Relaxed structures from a DFT study of a W vacancy near the interface of amorphous HfO2 on monolayer WSe2

They can include metastable forms and reference structures, such as a clean host or a free molecule. Learned potentials proposed many of the starting structures, and made any amorphous part.

A periodic cell (H8Hf50O104Se32W15), relaxed in r2SCAN+rVV10:
209
Lattice="13.1978 0 0 0 11.4296 0 0 0 20.1295" pbc="T T T"
Se 1.86 0.678 1.44
Se 0.325 3.499 1.535
Se 8.623 6.38 1.548
Se 8.637 0.616 1.59
Se 11.896 0.625 1.559
Se 3.689 3.366 1.625
Se 6.981 3.449 1.572
Se 10.287 3.474 1.557
Se 2.002 6.266 1.58
Se 5.263 6.331 1.577
Se 11.932 6.329 1.566
Se 0.364 9.178 1.567
Se 10.27 9.2 1.584
Se 3.549 9.311 1.742
Se 6.928 9.264 1.673
Se 5.239 0.552 1.889
W 1.93 2.459 3.179
W 8.66 2.526 3.242
W 11.919 2.526 3.232
W 3.636 5.319 3.243
W 6.987 5.382 3.195
W 10.28 5.39 3.214
W 2.014 8.168 3.22
W 11.921 8.223 3.242
W 0.322 11.09 3.237
W 5.409 2.542 3.345
W 0.344 5.364 3.25
W 5.27 8.203 3.307
W 8.623 8.262 3.256
W 10.282 11.099 3.26
W 7.064 11.178 3.355
Se 2.112 0.483 4.713
Se 11.927 0.63 4.919
Se 3.62 3.384 4.891
Se 0.36 3.451 4.91
Se 7.074 3.542 4.91
Se 10.291 3.505 4.9
Se 5.314 6.245 4.862
Se 2.002 6.293 4.918
Se 8.623 6.334 4.87
Se 11.906 6.325 4.922
Se 3.727 9.135 4.931
Se 0.396 9.179 4.895
Se 6.963 9.199 4.944
Se 10.287 9.186 4.929
Se 8.729 0.669 4.978
Se 5.511 0.747 5.171
H 5.765 6.712 7.079
O 5.435 3.467 7.232
H 2.783 5.676 7.248
H 8.498 7.004 7.335
H 0.41 0.351 7.491
O 3.529 6.098 7.695
O 0.152 10.861 7.678
O 0.962 2.102 7.752
O 10.997 2.506 7.81
O 6.121 6.33 7.894
Hf 5.985 1.71 7.981
O 8.409 7.711 7.989
O 2.829 9.402 8.189
O 4.038 0.985 8.265
O 7.991 1.358 8.419
O 13.112 5.051 8.476
O 1.058 7.682 8.542
Hf 12.704 3.173 8.617
Hf 5.009 4.699 8.723
O 11.951 8.651 8.9
O 6.043 11.149 8.897
O 10.693 6.403 9.02
Hf 2.413 1.907 9.068
O 3.173 3.819 9.132
Hf 3.012 7.537 9.115
Hf 0.669 9.666 9.096
Hf 9.929 2.023 9.335
Hf 10.021 8.27 9.3
O 5.019 8.544 9.328
Hf 4.091 10.503 9.264
Hf 6.84 7.485 9.478
O 5.84 2.907 9.649
O 8.785 3.751 9.583
Hf 12.749 6.703 9.553
O 9.876 11.211 9.7
O 8.116 9.202 9.835
O 2.106 11.417 9.79
Hf 7.81 11.235 9.854
O 0.849 2.924 10.23
O 6.515 5.476 10.182
O 4.104 6.067 10.208
O 11.757 1.342 10.263
O 11.312 3.651 10.319
Hf 9.927 5.189 10.585
O 1.653 6.25 10.601
O 2.256 9.053 10.62
O 8.802 7.037 10.716
O 13.059 10.583 10.915
Hf 7.291 3.331 10.988
Hf 2.364 4.365 11.001
O 8.383 1.456 11.065
O 3.191 2.135 11.109
O 13.128 8.027 11.191
O 10.498 8.982 11.209
O 4.296 10.778 11.332
Hf 11.164 11.111 11.331
O 11.576 6.074 11.391
O 6.395 7.847 11.574
O 7.068 10.502 11.67
Hf 12.638 2.652 11.802
Hf 1.699 11.001 11.82
Hf 5.237 6.071 11.892
O 8.854 4.348 12.1
Hf 1.727 7.744 12.127
Hf 8.452 8.751 12.058
O 6.29 1.909 12.272
Hf 4.388 1.292 12.407
O 0.877 4.239 12.382
O 3.754 4.7 12.39
O 3.826 7.814 12.446
O 6.324 4.436 12.515
Hf 5.277 9.374 12.588
O 0.761 1.25 12.652
O 11.258 1.242 12.732
Hf 11.701 7.657 12.652
O 9.374 10.669 12.866
Hf 7.641 0.524 13.107
O 1.365 9.503 13.164
O 2.951 0.168 13.343
O 11.784 3.712 13.34
O 9.739 8.051 13.498
O 0.448 7.09 13.599
O 5.606 11.3 13.607
O 7.145 8.939 13.697
O 11.911 9.526 13.67
O 8.56 2.249 13.783
Hf 7.851 4.225 13.911
O 3.696 2.479 13.979
Hf 0.035 5.049 14.132
O 7.979 6.227 14.088
O 5.23 6.311 14.065
Hf 10.534 2.402 14.246
O 11.443 6.197 14.151
Hf 4.288 4.359 14.427
Hf 1.88 1.535 14.457
O 2.686 5.593 14.615
O 4.795 9 14.62
O 0.693 3.131 14.838
Hf 10.23 10.035 14.777
O 6.248 3.877 15.073
O 9.605 4.259 15.133
Hf 6.635 7.536 15.079
Hf 0.342 9.408 15.055
O 7.712 11.344 15.096
Hf 9.751 6.494 15.15
O 10.23 0.654 15.292
Hf 3.497 7.289 15.275
O 1.227 11.242 15.44
Hf 5.635 10.735 15.544
O 2.049 8.585 15.791
O 10.163 8.349 15.934
O 11.934 10.307 16.031
O 11.509 2.602 16.097
O 13.154 5.193 16.159
O 7.949 6.845 16.436
O 5.198 7.109 16.421
O 2.295 2.081 16.474
O 4.233 3.982 16.531
O 6.078 1.133 16.625
O 6.678 9.348 16.589
O 12.879 8.016 16.847
O 4.02 11.065 16.8
Hf 8.315 0.774 16.922
O 8.139 2.858 16.871
Hf 0.25 3.224 16.899
Hf 11.407 0.581 17.132
Hf 6.206 3.395 17.069
O 10.208 5.838 17.09
O 2.958 6.593 17.107
O 9.62 10.601 17.152
Hf 10.099 3.725 17.254
Hf 1.95 0.151 17.407
O 0.092 1.191 17.594
Hf 10.82 8.91 17.787
Hf 12.369 6.125 17.91
Hf 1.679 8.008 17.853
O 9.974 1.684 17.99
O 6.457 5.138 18.05
Hf 3.225 3.113 18.083
O 11.905 4.097 18.171
Hf 4.747 6.48 18.246
Hf 8.178 6.437 18.317
O 1.393 9.955 18.318
Hf 5.09 0.495 18.405
O 1.433 3.776 18.369
O 7.326 0.054 18.528
Hf 7.085 9.432 18.539
O 8.872 8.377 18.599
O 5.248 2.569 18.658
O 11.741 10.552 18.708
O 3.133 1.127 18.775
O 9.014 4.577 18.926
O 0.794 6.619 18.901
O 11.265 7.41 18.942
O 6.468 7.497 18.924
H 12.685 10.437 18.929
O 3.598 8.071 18.982
O 3.648 4.957 19.159
H 2.726 5.272 19.243
H 4.087 8.9 19.227
O 5.278 10.101 19.179
H 8.48 3.985 19.473

A periodic cell (H8Hf50O104Se32W15), relaxed in r2SCAN+rVV10:
209
Lattice="13.1978 0 0 0 11.4296 0 0 0 20.1295" pbc="T T T"
Se 0.409 3.364 1.51
Se 2.078 6.128 1.494
Se 8.708 0.674 1.603
Se 11.919 0.671 1.559
Se 3.716 3.305 1.64
Se 7.058 3.52 1.58
Se 10.368 3.524 1.569
Se 5.34 6.348 1.607
Se 8.712 6.422 1.554
Se 12.059 6.401 1.595
Se 3.73 9.058 1.613
Se 7.06 9.295 1.642
Se 10.363 9.268 1.588
Se 2.106 0.441 1.811
Se 0.584 9.191 1.824
Se 5.34 0.627 1.857
W 0.48 5.25 3.182
W 3.698 5.265 3.22
W 7.069 5.439 3.213
W 10.369 5.435 3.215
W 5.379 8.314 3.247
W 1.968 2.514 3.293
W 11.97 2.549 3.276
W 5.485 2.574 3.331
W 8.728 2.593 3.253
W 8.727 8.306 3.259
W 11.944 8.314 3.285
W 7.127 11.204 3.342
W 10.34 11.159 3.296
W 0.188 11.234 3.352
W 2.509 9.884 3.531
Se 2.087 6.375 4.72
Se 5.339 6.345 4.821
Se 2.104 0.555 4.925
Se 3.69 3.413 4.922
Se 7.129 3.597 4.925
Se 10.345 3.578 4.92
Se 8.716 6.384 4.882
Se 12.054 6.366 4.872
Se 7.059 9.254 4.929
Se 8.751 0.73 4.984
Se 0.403 3.484 4.989
Se 10.335 9.246 4.987
Se 0.452 9.26 4.96
Se 11.881 0.732 5.06
Se 5.542 0.764 5.111
Se 3.942 9.151 5.301
H 2.893 5.863 6.978
H 5.739 6.705 7.079
O 5.417 3.461 7.222
H 8.471 7.002 7.336
H 0.361 0.375 7.543
O 3.511 6.12 7.68
O 0.086 10.889 7.729
O 0.929 2.103 7.757
O 10.964 2.505 7.816
O 6.116 6.313 7.88
Hf 5.955 1.703 7.979
O 8.378 7.717 7.98
O 4.004 0.976 8.249
O 2.776 9.405 8.184
O 7.959 1.351 8.415
O 13.068 5.043 8.488
O 1.014 7.68 8.538
Hf 12.669 3.166 8.632
Hf 4.976 4.695 8.71
O 11.913 8.651 8.899
O 6.009 11.149 8.898
O 10.656 6.4 9.012
Hf 2.386 1.901 9.068
O 3.149 3.81 9.134
Hf 2.967 7.526 9.095
Hf 0.629 9.663 9.11
Hf 9.895 2.018 9.34
Hf 9.986 8.268 9.299
O 4.987 8.544 9.307
Hf 4.055 10.494 9.259
Hf 6.803 7.483 9.467
O 5.807 2.9 9.64
O 8.752 3.749 9.576
Hf 12.711 6.701 9.55
O 9.845 11.207 9.7
O 8.082 9.199 9.828
O 2.077 11.415 9.793
Hf 7.779 11.231 9.851
O 0.821 2.915 10.236
O 6.48 5.466 10.174
O 4.075 6.073 10.182
O 11.724 1.341 10.269
O 11.278 3.646 10.329
Hf 9.895 5.186 10.579
O 1.623 6.247 10.596
O 2.227 9.054 10.616
O 8.767 7.034 10.711
O 13.028 10.583 10.928
Hf 7.256 3.332 10.979
Hf 2.328 4.362 10.993
O 8.354 1.455 11.059
O 3.163 2.12 11.106
O 13.098 8.027 11.185
O 10.466 8.979 11.208
O 4.27 10.771 11.327
Hf 11.131 11.108 11.334
O 11.541 6.076 11.385
O 6.36 7.843 11.561
O 7.044 10.499 11.667
Hf 12.611 2.645 11.811
Hf 1.673 11.002 11.823
Hf 5.204 6.065 11.876
O 8.823 4.341 12.092
Hf 1.7 7.745 12.12
Hf 8.424 8.746 12.052
O 6.264 1.907 12.268
Hf 4.364 1.284 12.403
O 0.849 4.234 12.381
O 3.726 4.693 12.373
O 3.797 7.807 12.438
O 6.296 4.434 12.508
Hf 5.247 9.367 12.583
O 0.738 1.248 12.661
O 11.234 1.235 12.743
Hf 11.675 7.654 12.652
O 9.351 10.667 12.865
Hf 7.617 0.52 13.102
O 1.338 9.5 13.163
O 2.929 0.162 13.345
O 11.763 3.707 13.349
O 9.71 8.043 13.493
O 0.424 7.083 13.589
O 5.583 11.295 13.603
O 7.116 8.932 13.685
O 11.883 9.519 13.672
O 8.54 2.242 13.78
Hf 7.83 4.216 13.902
O 3.673 2.473 13.973
O 5.203 6.302 14.045
Hf 0.017 5.046 14.134
O 7.955 6.217 14.08
O 11.422 6.194 14.15
Hf 10.511 2.399 14.254
Hf 4.268 4.351 14.414
Hf 1.86 1.53 14.463
O 2.658 5.578 14.599
O 4.766 8.993 14.613
O 0.678 3.129 14.846
Hf 10.203 10.037 14.78
O 6.226 3.858 15.058
O 9.583 4.255 15.129
Hf 9.726 6.49 15.143
Hf 6.612 7.527 15.061
Hf 0.317 9.408 15.055
O 7.695 11.325 15.089
O 10.193 0.657 15.309
Hf 3.468 7.272 15.263
O 1.21 11.237 15.448
Hf 5.612 10.725 15.54
O 2.022 8.568 15.782
O 10.148 8.347 15.927
O 11.911 10.32 16.024
O 11.495 2.597 16.103
O 13.134 5.192 16.161
O 7.933 6.862 16.42
O 5.176 7.087 16.393
O 2.284 2.074 16.476
O 4.22 3.983 16.526
O 6.062 1.121 16.613
O 6.651 9.337 16.579
O 12.845 8.021 16.839
O 4.003 11.057 16.808
Hf 8.301 0.765 16.91
O 8.127 2.847 16.861
Hf 0.237 3.227 16.907
Hf 11.392 0.579 17.143
Hf 6.193 3.382 17.054
O 10.17 5.832 17.091
O 2.934 6.563 17.092
O 9.603 10.591 17.158
Hf 10.082 3.716 17.259
Hf 1.935 0.149 17.416
O 0.077 1.193 17.608
Hf 1.67 7.999 17.843
Hf 10.808 8.904 17.78
Hf 12.35 6.129 17.908
O 9.956 1.679 17.998
O 6.464 5.131 18.013
Hf 3.215 3.112 18.083
O 11.888 4.099 18.173
Hf 4.736 6.463 18.215
Hf 8.173 6.427 18.295
O 1.375 9.946 18.312
Hf 5.079 0.487 18.404
O 1.428 3.775 18.375
O 7.308 0.043 18.517
Hf 7.077 9.42 18.524
O 5.243 2.553 18.645
O 8.859 8.369 18.597
O 11.73 10.542 18.711
O 3.114 1.123 18.792
O 8.999 4.567 18.934
O 0.761 6.638 18.894
O 11.235 7.402 18.943
O 6.454 7.484 18.904
O 3.615 8.089 18.893
H 12.674 10.418 18.93
H 4.116 8.918 19.131
O 3.733 4.91 19.173
O 5.272 10.091 19.186
H 8.454 3.98 19.474
H 2.865 5.223 19.503

A periodic cell (H8Hf50O104Se32W15, charge +1, net moment 1 μB), relaxed in r2SCAN+rVV10:
209
Lattice="13.1978 0 0 0 11.4296 0 0 0 20.1295" pbc="T T T"
Se 11.883 0.651 1.545
Se 0.353 3.479 1.538
Se 1.918 0.634 1.552
Se 8.642 0.633 1.595
Se 6.985 3.468 1.585
Se 10.298 3.485 1.564
Se 2.013 6.265 1.56
Se 5.275 6.326 1.567
Se 11.94 6.335 1.56
Se 8.63 6.389 1.556
Se 0.366 9.19 1.554
Se 10.275 9.214 1.577
Se 3.69 3.383 1.658
Se 3.58 9.255 1.685
Se 6.945 9.274 1.655
Se 5.245 0.588 1.874
W 8.665 2.542 3.25
W 11.934 2.532 3.244
W 0.36 5.373 3.242
W 6.987 5.403 3.206
W 10.292 5.401 3.216
W 2.017 8.16 3.204
W 11.928 8.237 3.232
W 0.302 11.118 3.219
W 1.938 2.523 3.26
W 3.644 5.349 3.254
W 5.289 8.212 3.264
W 8.63 8.281 3.253
W 10.3 11.112 3.26
W 5.414 2.565 3.362
W 7.057 11.187 3.351
Se 2.115 0.548 4.737
Se 11.941 0.645 4.941
Se 3.642 3.436 4.937
Se 0.344 3.492 4.941
Se 10.299 3.519 4.907
Se 7.08 3.563 4.924
Se 2.004 6.315 4.923
Se 5.314 6.292 4.87
Se 11.92 6.344 4.917
Se 8.635 6.353 4.872
Se 0.405 9.199 4.877
Se 3.694 9.203 4.852
Se 6.958 9.212 4.933
Se 10.296 9.197 4.927
Se 8.731 0.676 4.975
Se 5.516 0.758 5.166
H 5.715 6.757 7.103
O 5.454 3.467 7.23
H 2.728 5.599 7.375
H 8.505 6.977 7.356
H 0.41 0.352 7.509
O 0.957 2.098 7.742
O 3.508 6.08 7.684
O 0.161 10.85 7.651
O 10.998 2.5 7.804
O 6.098 6.346 7.888
Hf 5.984 1.714 8.01
O 8.409 7.702 7.989
O 2.844 9.39 8.169
O 4.035 0.982 8.255
O 7.989 1.354 8.418
O 13.116 5.05 8.458
O 1.056 7.682 8.534
Hf 12.702 3.174 8.619
Hf 5.008 4.703 8.723
O 11.951 8.65 8.894
O 6.041 11.147 8.902
O 10.695 6.399 9.018
Hf 2.41 1.903 9.066
O 3.172 3.814 9.119
Hf 3.01 7.535 9.119
Hf 0.664 9.662 9.091
Hf 9.932 2.02 9.337
Hf 10.021 8.266 9.305
O 5.016 8.536 9.334
Hf 4.087 10.498 9.26
Hf 6.84 7.484 9.483
O 8.787 3.749 9.582
Hf 12.75 6.699 9.55
O 5.832 2.909 9.658
O 9.878 11.209 9.7
O 8.117 9.199 9.833
O 2.103 11.408 9.774
Hf 7.813 11.23 9.857
O 0.851 2.925 10.225
O 6.511 5.479 10.17
O 4.091 6.046 10.211
O 11.759 1.343 10.263
O 11.316 3.651 10.313
Hf 9.929 5.187 10.588
O 1.645 6.247 10.593
O 2.259 9.045 10.605
O 8.803 7.033 10.719
O 13.064 10.582 10.907
Hf 7.298 3.328 10.99
Hf 2.368 4.366 10.997
O 8.385 1.454 11.063
O 3.188 2.123 11.101
O 13.126 8.027 11.186
O 10.499 8.979 11.21
O 4.282 10.775 11.331
Hf 11.169 11.109 11.331
O 11.58 6.071 11.389
O 6.395 7.843 11.574
O 7.066 10.499 11.668
Hf 12.641 2.652 11.803
Hf 1.707 11.004 11.813
Hf 5.234 6.066 11.891
O 8.86 4.339 12.102
Hf 1.723 7.744 12.123
Hf 8.451 8.749 12.061
O 6.291 1.909 12.272
Hf 4.388 1.295 12.409
O 0.881 4.241 12.38
O 3.756 4.689 12.392
O 3.823 7.808 12.438
O 6.334 4.44 12.507
O 0.764 1.249 12.648
Hf 11.7 7.655 12.65
Hf 5.272 9.371 12.581
O 11.26 1.24 12.732
O 9.372 10.665 12.866
Hf 7.641 0.522 13.106
O 1.369 9.505 13.155
O 2.952 0.168 13.344
O 11.79 3.708 13.346
O 9.74 8.05 13.501
O 0.447 7.099 13.602
O 5.604 11.298 13.6
O 7.142 8.938 13.696
O 11.911 9.528 13.662
O 8.562 2.245 13.786
Hf 7.85 4.22 13.912
O 3.693 2.476 13.982
Hf 0.041 5.049 14.135
O 7.98 6.222 14.085
O 5.224 6.306 14.061
Hf 10.536 2.396 14.246
O 11.445 6.195 14.151
Hf 4.277 4.358 14.43
Hf 1.877 1.532 14.455
O 2.675 5.595 14.611
O 4.788 8.998 14.612
O 0.698 3.132 14.844
Hf 10.232 10.027 14.773
Hf 0.342 9.405 15.045
O 6.241 3.872 15.069
O 9.605 4.255 15.138
Hf 9.752 6.488 15.149
Hf 6.631 7.529 15.068
O 7.705 11.342 15.097
O 10.228 0.647 15.295
Hf 3.49 7.29 15.271
O 1.222 11.239 15.438
Hf 5.631 10.732 15.534
O 2.046 8.589 15.796
O 10.164 8.343 15.936
O 11.933 10.297 16.032
O 11.51 2.595 16.102
O 13.149 5.189 16.165
O 7.943 6.845 16.43
O 5.191 7.108 16.414
O 2.295 2.072 16.479
O 4.227 3.986 16.537
O 6.071 1.131 16.623
O 6.671 9.341 16.578
O 4.017 11.057 16.801
Hf 8.315 0.768 16.921
O 8.136 2.854 16.878
Hf 0.246 3.219 16.902
O 12.88 8.007 16.856
Hf 11.406 0.573 17.132
Hf 6.2 3.381 17.062
O 10.198 5.836 17.099
O 2.951 6.59 17.105
O 9.617 10.595 17.163
Hf 10.097 3.718 17.255
Hf 1.948 0.14 17.402
O 0.091 1.183 17.601
Hf 10.815 8.903 17.787
Hf 12.366 6.122 17.914
Hf 1.672 8.004 17.852
O 9.974 1.677 17.994
O 6.456 5.127 18.047
Hf 3.22 3.101 18.081
O 11.901 4.095 18.178
Hf 4.744 6.464 18.231
Hf 8.176 6.425 18.304
O 1.392 9.95 18.335
Hf 5.085 0.485 18.399
O 1.429 3.763 18.381
O 7.318 0.044 18.524
Hf 7.083 9.42 18.519
O 8.867 8.367 18.606
O 5.239 2.558 18.66
O 11.751 10.54 18.711
O 3.122 1.113 18.789
O 9.008 4.568 18.936
O 0.792 6.614 18.913
O 6.462 7.487 18.921
H 12.703 10.412 18.889
O 11.265 7.409 18.955
O 3.602 8.058 18.989
O 3.64 4.949 19.166
H 2.714 5.263 19.219
H 4.106 8.892 19.197
O 5.278 10.092 19.186
H 8.444 3.968 19.44

A periodic cell (H8Hf50O104Se32W15, charge +2), relaxed in r2SCAN+rVV10:
209
Lattice="13.1978 0 0 0 11.4296 0 0 0 20.1295" pbc="T T T"
Se 11.897 0.63 1.545
Se 2.022 6.232 1.538
Se 5.289 6.282 1.546
Se 8.678 0.623 1.59
Se 0.375 3.44 1.55
Se 7.013 3.468 1.591
Se 10.319 3.463 1.573
Se 11.954 6.302 1.577
Se 8.644 6.367 1.565
Se 0.368 9.165 1.561
Se 10.287 9.191 1.576
Se 6.968 9.259 1.627
Se 2.008 0.525 1.675
Se 3.703 3.365 1.672
Se 3.592 9.228 1.693
Se 5.312 0.608 1.841
W 6.992 5.401 3.22
W 10.305 5.374 3.229
W 1.977 8.084 3.208
W 5.319 8.17 3.205
W 11.929 8.214 3.241
W 8.64 8.268 3.25
W 0.274 11.096 3.24
W 1.951 2.501 3.281
W 8.684 2.526 3.259
W 11.953 2.501 3.26
W 0.387 5.351 3.252
W 3.652 5.352 3.259
W 10.32 11.085 3.267
W 7.086 11.184 3.335
W 5.45 2.564 3.362
Se 3.647 9.303 4.676
Se 2.09 0.535 4.79
Se 3.666 3.425 4.94
Se 10.314 3.496 4.923
Se 7.098 3.558 4.939
Se 2.016 6.288 4.949
Se 5.307 6.311 4.88
Se 8.647 6.345 4.88
Se 11.933 6.317 4.926
Se 0.401 9.169 4.897
Se 6.942 9.204 4.909
Se 10.297 9.174 4.937
Se 11.943 0.624 4.975
Se 8.745 0.655 4.981
Se 0.359 3.469 4.959
Se 5.54 0.743 5.148
H 5.708 6.792 7.097
O 5.478 3.469 7.251
H 8.499 6.943 7.385
H 2.641 5.36 7.497
H 0.372 0.247 7.561
O 3.441 5.892 7.62
O 0.937 2.066 7.747
O 0.108 10.747 7.674
O 10.998 2.496 7.824
O 3.315 9.251 7.836
O 5.998 6.393 7.926
Hf 5.993 1.714 8.044
O 8.388 7.685 7.995
O 4.045 0.979 8.221
O 8.003 1.342 8.427
O 13.143 5.035 8.383
O 1.083 7.721 8.467
Hf 12.7 3.166 8.631
Hf 4.981 4.689 8.743
O 11.901 8.611 8.847
Hf 3.076 7.571 8.885
O 6.042 11.166 8.945
Hf 2.408 1.849 9.044
O 10.675 6.357 8.985
O 3.205 3.729 9.226
Hf 0.52 9.622 9.216
Hf 4.115 10.446 9.212
Hf 9.994 8.226 9.319
Hf 9.917 2.011 9.354
Hf 12.758 6.672 9.481
Hf 6.841 7.49 9.518
O 5.122 8.556 9.479
O 8.794 3.76 9.601
O 2.09 11.298 9.617
O 5.826 2.886 9.69
O 9.886 11.22 9.742
O 8.124 9.189 9.854
Hf 7.828 11.224 9.884
O 0.855 2.926 10.238
O 6.444 5.473 10.171
O 3.982 6.078 10.178
O 11.714 1.383 10.316
O 11.368 3.712 10.325
O 2.386 8.967 10.333
Hf 9.951 5.189 10.594
O 1.466 6.203 10.614
O 8.828 7.021 10.746
O 13.105 10.714 10.927
Hf 7.297 3.348 11.012
Hf 2.288 4.433 10.986
O 13.154 8.176 11.037
O 8.388 1.468 11.073
O 3.048 1.765 11.11
O 10.502 8.993 11.202
O 11.629 6.155 11.325
O 4.25 10.74 11.34
Hf 11.171 11.127 11.401
O 6.438 7.803 11.637
O 7.079 10.498 11.686
Hf 1.797 11.282 11.723
Hf 12.623 2.71 11.839
Hf 5.175 6.081 11.862
Hf 1.759 7.824 11.959
O 8.868 4.351 12.11
Hf 8.458 8.749 12.098
O 6.32 1.939 12.3
Hf 4.436 1.276 12.436
O 0.877 4.232 12.43
O 3.725 4.678 12.362
O 3.813 7.819 12.399
O 6.325 4.478 12.518
Hf 11.736 7.711 12.595
Hf 5.27 9.365 12.555
O 0.774 1.334 12.7
O 11.279 1.276 12.778
O 9.382 10.686 12.885
O 1.476 9.64 12.96
Hf 7.663 0.536 13.127
O 2.983 0.238 13.389
O 11.799 3.759 13.393
O 0.494 7.167 13.451
O 9.795 8.098 13.521
O 11.939 9.646 13.493
O 5.612 11.304 13.583
O 7.14 8.958 13.732
O 8.559 2.272 13.808
Hf 7.853 4.256 13.915
O 3.754 2.537 13.963
O 5.194 6.336 14.033
O 8.011 6.259 14.089
O 11.495 6.269 14.136
Hf 0.077 5.123 14.181
Hf 10.535 2.429 14.272
Hf 4.292 4.422 14.438
Hf 1.94 1.656 14.466
O 2.646 5.625 14.621
O 4.729 9.025 14.591
Hf 0.47 9.65 14.757
Hf 10.299 10.03 14.784
O 0.726 3.222 14.902
O 6.249 3.931 15.09
O 9.61 4.281 15.147
Hf 6.616 7.532 15.068
O 7.678 11.353 15.11
Hf 9.79 6.506 15.16
O 10.194 0.66 15.305
Hf 3.417 7.346 15.256
O 1.323 11.339 15.397
Hf 5.617 10.741 15.524
O 1.828 8.55 15.738
O 12.057 10.366 15.872
O 10.229 8.345 15.96
O 11.509 2.594 16.112
O 13.087 5.236 16.24
O 7.941 6.871 16.433
O 5.134 7.102 16.384
O 2.336 2.101 16.493
O 6.05 1.143 16.625
O 4.224 4.038 16.55
O 6.618 9.328 16.57
O 4.01 11.053 16.811
Hf 8.343 0.746 16.914
O 8.135 2.833 16.889
Hf 0.216 3.252 16.933
Hf 11.424 0.534 17.11
Hf 6.198 3.384 17.06
O 10.171 5.826 17.124
O 2.888 6.695 17.107
O 9.695 10.557 17.122
O 12.692 7.954 17.19
Hf 10.077 3.699 17.271
Hf 1.958 0.162 17.407
O 0.107 1.18 17.581
Hf 1.52 8.002 17.867
Hf 10.799 8.809 17.87
O 9.988 1.642 17.986
O 6.446 5.134 18.044
Hf 3.216 3.123 18.091
Hf 12.296 6.078 18.102
O 11.86 4.033 18.238
Hf 4.706 6.479 18.214
Hf 8.168 6.417 18.301
O 1.394 9.958 18.331
Hf 5.08 0.497 18.395
O 1.413 3.755 18.416
O 7.325 0.009 18.498
Hf 7.021 9.399 18.513
O 8.805 8.379 18.624
O 5.228 2.571 18.667
O 11.797 10.474 18.659
O 3.115 1.123 18.803
H 12.761 10.344 18.794
O 8.978 4.545 18.949
O 6.411 7.473 18.924
O 0.781 6.584 19.028
O 11.067 7.274 19.117
O 3.547 8.023 19.098
O 3.602 4.982 19.165
H 2.673 5.294 19.209
H 4.048 8.872 19.215
O 5.244 10.11 19.214
H 8.383 3.947 19.419
